Computed values

monoclinic arsenic telluride, interstitial magnesium atom (Mg$_{i}$)
functional: hybrid DFT (HSE06)
remark: a lower state may be missing; the guest may have taken a host atom's site; spin-orbit coupling matters here, and is left out; this method missed its lab check
ε(2+/0) − E$_v$: 0.68 eV
E$_c$ − ε(2+/0): 0.09 eV

substitutional defect (O$_2$)_N in an unsupported h-BN monolayer
functional: dielectric-dependent range-separated hybrid r2SCAN
remark: such values missed their lab check
ε(1+/0) − E$_v$: 1.43 eV
ε(+1/0) − E$_{vac}$: -6.42 eV
ε(0/1-) − E$_v$: 3.66 eV
ε(0/-1) − E$_{vac}$: -4.19 eV

additional antimony atom in the amorphous Si$_2$N$_2$O matrix, mean over cells' lowest sites
functional: DFT (r2SCAN)
remark: not checked against measurements; a learned potential made the glass; the guest binds to a flaw of the glass in some cells
ε(2+/1+) − E$_v$: 0.51 eV
ε(1+/0) − E$_v$: 1.66 eV
ε(0/1-) − E$_v$: 2.09 eV

3R-MoS2 in R3m, interstitial H
functional: r2SCAN+rVV10 with HSE06 band edges
remark: a lower state may be missing; a charge may not be stable; not checked against measurements
ε(1+/0) − E$_v$: 0.95 eV
E$_c$ − ε(1+/0): 0.48 eV
ε(0/1-) − E$_v$: 1.14 eV
E$_c$ − ε(0/1-): 0.29 eV

zinc-blende silicon carbide, cobalt atom occupying a silicon lattice site (CoSi)
functional: DD-RSH-CAM
remark: less sure for a partly filled d or f shell; this method missed its lab check
ε(1-/2-) − E$_v$: 1.96 eV
E$_c$ − ε(1-/2-): 0.49 eV

In substituting for Mo in free-standing monolayer 2H-MoSe$_2$
functional: hybrid DFT (HSE06)
remark: a charge is only barely stable; such values missed their lab check
ε(1+/0) − E$_v$: 0.03 eV
E$_c$ − ε(1+/0): 1.95 eV
ε(+1/0) − E$_{vac}$: -5.70 eV
ε(1-/2-) − E$_v$: 1.97 eV
E$_c$ − ε(1-/2-): 0.00 eV
ε(-1/-2) − E$_{vac}$: -3.75 eV

monoclinic hafnium oxide in #14, interstitial nitrogen atom (N$_{i}$), net spin 1 μB at charge -2 and 0 μB at charge -3
functional: DD-r2SCAN
remark: one charge is never the lowest (negative U); the same atoms are lower as another defect
ε(2-/3-) − E$_v$: 3.60 eV
E$_c$ − ε(2-/3-): 2.98 eV

sinoite (disilicon dinitride oxide), interstitial platinum atom (Pt$_{i}$)
functional: r2SCAN with HSE06 band edges
remark: a lower state may be missing; spin-orbit coupling matters here, and is left out; less sure for a partly filled d or f shell; the host's gap may be too narrow
ε(1+/0) − E$_v$: 2.52 eV
E$_c$ − ε(1+/0): 4.10 eV
ε(0/2-) − E$_v$: 4.46 eV
E$_c$ − ε(0/2-): 2.16 eV

diamond cubic Si in Fd-3m, B on Si's site
functional: DD-RSH-CAM + a hydrogenic model with r2SCAN's band mass
remark: this method missed its lab check
ε(0/1-) − E$_v$: 0.05 eV
E$_c$ − ε(0/1-): 1.04 eV
experiment: Si (Fd-3m): defect level above the valence band = 0.045 eV (for B, acceptor, -/0); Si (diamond, Fd-3m): defect level above the valence band = 0.045 eV (for B, acceptor)

tetragonal lead titanate, chlorine atom occupying an oxygen lattice site (ClO), on the 1b site with 1 Ti neighbours at a mean 1.76 Å
functional: r2SCAN with HSE06 band edges + a polaron self-interaction correction
remark: the host's gap is unsure; this method missed its lab check
ε(1+/0) − E$_v$: 2.58 eV
E$_c$ − ε(1+/0): 0.48 eV

indium gallium zinc oxide (ZnInGaO$_4$) in #160, cobalt atom occupying a zinc lattice site (CoZn)
functional: r2SCAN with HSE06 band edges
remark: less sure for a partly filled d or f shell; the host's gap may be too narrow; this method missed its lab check
ε(2+/1+) − E$_v$: 0.83 eV
E$_c$ − ε(2+/1+): 2.20 eV
ε(1+/0) − E$_v$: 1.97 eV
E$_c$ − ε(1+/0): 1.05 eV

zircon (ZrSiO$_4$), oxygen vacancy (VO), in its lowest form at each charge
functional: DFT (r2SCAN)
remark: not checked against measurements
ε(2+/0) − E$_v$: 2.47 eV
∂(ε(+2/0) − E$_{VBM}$)/∂P: -17 meV/GPa
linear pressure coefficient of E$_{CBM}$ − ε(+2/0): 44 meV/GPa

carbon (C) in #227, interstitial gold atom (Au$_{i}$)
functional: r2SCAN with HSE06 band edges
remark: a lower state may be missing; not converged with the cell's size; spin-orbit coupling matters here, and is left out; less sure for a partly filled d or f shell; an unsure finite-size correction; the host's gap may be too narrow; the guest may have taken a host atom's site
ε(2+/1+) − E$_v$: 0.43 eV
E$_c$ − ε(2+/1+): 4.87 eV

CuAu-I ordered InGaAs2 in P-4m2, Tc on Ga's site, net spin 1 μB at charge +1 and 0 μB at charge 0
functional: DFT (r2SCAN)
remark: this method missed its lab check
ε(1+/0) − E$_v$: 0.19 eV
E$_c$ − ε(1+/0): 0.11 eV

zinc-blende Ge$_{0.5}$Si$_{0.5}$, magnesium atom occupying a silicon lattice site (MgSi)
functional: DD-RSH-CAM
remark: may be too deep; a charge may not be stable; a less sure level
ε(0/1-) − E$_v$: 0.49 eV
E$_c$ − ε(0/1-): 0.52 eV

ScAl7N8 in Cm, Re on Sc's site, an ordered alloy
functional: r2SCAN with HSE06 band edges
remark: spin-orbit coupling matters here, and is left out; less sure for a partly filled d or f shell; the host's gap may be too narrow
ε(2+/1+) − E$_v$: 2.72 eV
E$_c$ − ε(2+/1+): 2.62 eV
ε(1+/0) − E$_v$: 3.51 eV
E$_c$ − ε(1+/0): 1.83 eV

ordered Hf$_{0.5}$Zr$_{0.5}$O$_2$ in #2, germanium atom occupying a zirconium lattice site (GeZr), an ordered alloy
functional: DD-RSH-CAM
ε(0/2-) − E$_v$: 4.56 eV
E$_c$ − ε(0/2-): 1.95 eV

cadmium atom replacing tin in a free-standing 1T-SnSe$_2$ monolayer
functional: hybrid DFT (HSE06)
remark: a charge is only barely stable; such values missed their lab check
ε(0/1-) − E$_v$: 1.34 eV
E$_c$ − ε(0/1-): 0.18 eV
ε(0/-1) − E$_{vac}$: -5.24 eV
ε(1-/2-) − E$_v$: 1.39 eV
E$_c$ − ε(1-/2-): 0.13 eV
ε(-1/-2) − E$_{vac}$: -5.18 eV

ordered Ga$_{0.125}$Al$_{0.875}$N in #8, interstitial chromium atom (Cr$_{i}$), an ordered alloy
functional: hybrid DFT (HSE06)
remark: a lower state may be missing; less sure for a partly filled d or f shell; the host's gap may be too narrow; this method missed its lab check
ε(3+/2+) − E$_v$: 1.72 eV
E$_c$ − ε(3+/2+): 3.51 eV
ε(2+/1+) − E$_v$: 2.84 eV
E$_c$ − ε(2+/1+): 2.39 eV
ε(1+/0) − E$_v$: 4.16 eV
E$_c$ − ε(1+/0): 1.06 eV

cubic Y2O3 in Ia-3, Si on Y's site, in its lowest form at each charge
functional: hybrid DFT (HSE06)
remark: not checked against measurements
ε(2+/1+) − E$_v$: 0.68 eV
∂(ε(+2/+1) − E$_{VBM}$)/∂P: -16 meV/GPa
linear pressure coefficient of E$_{CBM}$ − ε(+2/+1): 45 meV/GPa

beta-gallium oxide in #12, hydrogen–vacancy complex (H$_{i}$–V$_{O}$), on the O site with 3 Ga neighbours at a mean 1.91 Å, net spin 1 μB at charge +2 and 0 μB at charge +1, in a metastable form at charge +2
functional: DD-r2SCAN
remark: one charge is never the lowest (negative U); the pair isn't bound at some charges
ε(2+/1+) − E$_v$: 0.69 eV
E$_c$ − ε(2+/1+): 4.85 eV

alpha-quartz silica, aluminum atom occupying a silicon lattice site (AlSi), in its lowest form at each charge
functional: HSEsol
remark: not checked against measurements
ε(1+/0) − E$_v$: 0.15 eV
∂(ε(+1/0) − E$_{VBM}$)/∂P: -6 meV/GPa
linear pressure coefficient of E$_{CBM}$ − ε(+1/0): 110 meV/GPa

wurtzite AlN in P63mc, Ni on Al's site, net spin 2 μB at charge -1 and 1 μB at charge -2
functional: DD-r2SCAN
ε(1-/2-) − E$_v$: 5.64 eV
E$_c$ − ε(1-/2-): 1.01 eV

K adsorbed on free-standing monolayer 1T-HfS$_2$
functional: r2SCAN+rVV10+SOC
remark: a shallow level, mostly set by the cell's size; depends on the cell's size; such values missed their lab check
ε(1+/0) − E$_v$: 1.35 eV
E$_c$ − ε(1+/0): 0.22 eV
ε(+1/0) − E$_{vac}$: -5.29 eV

diamond-cubic germanium, substitutional tantalum atom (TaGe), net spin 1 μB at charge 0 and 2 μB at charge -1
functional: DFT (r2SCAN)
remark: this method missed its lab check
ε(0/1-) − E$_v$: 0.14 eV
E$_c$ − ε(0/1-): 0.31 eV

Ga substituting for Se in free-standing monolayer 2H-WSe$_2$
functional: r2SCAN+rVV10+SOC
remark: such values missed their lab check
ε(1+/0) − E$_v$: 0.11 eV
E$_c$ − ε(1+/0): 1.31 eV
ε(+1/0) − E$_{vac}$: -4.98 eV
ε(0/1-) − E$_v$: 0.70 eV
E$_c$ − ε(0/1-): 0.72 eV
ε(0/-1) − E$_{vac}$: -4.39 eV

hexagonal lanthanum oxide in #164, interstitial silver atom (Ag$_{i}$)
functional: G0W0@r2SCAN + r2SCAN relaxation energies
remark: a lower state may be missing; less sure for a partly filled d or f shell; r2SCAN misplaces the host's 4f levels; the host's gap may be too narrow; not converged with the cell's size; not checked against measurements
ε(2+/1+) − E$_v$: 0.76 eV
ε(1+/1-) − E$_v$: 4.19 eV

isolated silver adatom on an unsupported phosphorene monolayer
functional: r2SCAN+rVV10
remark: such values missed their lab check
ε(1+/0) − E$_v$: 0.49 eV
E$_c$ − ε(1+/0): 0.54 eV
ε(+1/0) − E$_{vac}$: -4.70 eV

beta-silicon nitride in #176, lithium atom occupying a silicon lattice site (LiSi)
functional: r2SCAN with HSE06 band edges
remark: an unsure finite-size correction; the host's gap may be too narrow
ε(2-/3-) − E$_v$: 2.44 eV
E$_c$ − ε(2-/3-): 3.33 eV

an extra Ga atom in hydrogenated amorphous silicon carbonitride (SiCN:H) with 39% H, mean over cells' lowest sites
functional: r2SCAN+rVV10 on r2SCAN geometries
remark: not checked against measurements; the glass is a bond-switching model
ε(1+/0) − E$_v$: 2.01 eV

normal spinel magnesium aluminate, interstitial chromium atom (Cr$_{i}$)
functional: hybrid DFT (HSE06)
remark: a lower state may be missing; less sure for a partly filled d or f shell; the host's gap may be too narrow; this method missed its lab check
ε(3+/2+) − E$_v$: 3.71 eV
E$_c$ − ε(3+/2+): 3.47 eV
ε(2+/1+) − E$_v$: 5.11 eV
E$_c$ − ε(2+/1+): 2.07 eV
ε(1+/0) − E$_v$: 6.56 eV
E$_c$ − ε(1+/0): 0.62 eV

C_Cl defect in a free-standing BiOCl monolayer
functional: r2SCAN+rVV10+SOC
remark: one charge is never the lowest in HSE06 (negative U); such values missed their lab check
ε(1-/2-) − E$_v$: 2.00 eV
E$_c$ − ε(1-/2-): 0.85 eV
ε(-1/-2) − E$_{vac}$: -5.74 eV